With MACE-MPA-0+D3(BJ) (machine-learned potential), we obtain for the neutral W_{Mo} defect in ordered W0.5Mo0.5Se2 in P-6m2 (supercell size: 24 atoms, reference: pure elements) a ΔEf of 0.25 eV.
With DFT-PBEsol, we obtain for the neutral V_{Sb} defect in byströmite (magnesium antimonate) (supercell size: 36 atoms, reference: pure elements) a ΔEf of 13.37 eV.
Calculations on the neutral V_{Se} defect (site 5 of 6) in ordered Hf0.75Zr0.25Se1.5Te0.5 in Pm (supercell size: 24 atoms, reference: pure elements) with MACE-MPA-0+D3(BJ) (machine-learned potential) yield a ΔEf of 3.41 eV.
Calculations on the neutral V_{Ta} defect in Al6TaTi in P4/mmm (supercell size: 32 atoms, reference: pure elements) with LAK (remark: doubtful: it includes the strain energy of another functional's geometry) yield a ΔEf of 1.93 eV.
Calculations on the neutral V_{O} defect (site 1 of 4) in ordered Zr0.75Hf0.25O2 in P-4m2 (supercell size: 48 atoms, reference: pure elements) with MACE-MPA-0 (machine-learned potential) yield a ΔEf of 4.74 eV.
With DFT (LDA), we obtain for the neutral V_{Ga} defect (site 2 of 3) in Al3Ga3P2As4 in P3m1 (supercell size: 36 atoms, reference: pure elements) (remark: doubtful: it includes the strain energy of another functional's geometry) a ΔEf of 3.45 eV.
With DFT-r2SCAN, we obtain for the neutral H_{i} defect in TiNi3-type Pd3Th in P6_3/mmc (32-site supercell, μ_Pd at the Pd-rich limit) a ΔEf of 0.24 eV.
With MACE-MPA-0 (machine-learned potential), we obtain for the neutral V_{Sb} defect (site 4 of 6) in AlGa5Sb6 in P3m1 (supercell size: 36 atoms, reference: pure elements) a ΔEf of 2.44 eV.